First-principles data

We ran PET-MAD-S 1.6 (machine-learned potential) on Ni1 Pd1 Si2 (space group Pmn2<sub>1</sub>) (-1% (010) biaxial strain) and found that its atomic volume is 13.3 Å3/atom.